First-principles data

Formula & Space group & Method & Result \\
\hline
Li6CuGa & P-6m2 & DFT (PBEsol) & mean atomic volume 15.4 Å³ per atom \\
V2CoNiSi2 & R3m & SCAN & electronic density of states near the Fermi level (within about 0.2 eV) 0.727 states/eV per atom; spin polarization P close to the Fermi level 90.64 %; max. atomic spin moment ms 0.906 μ_B \\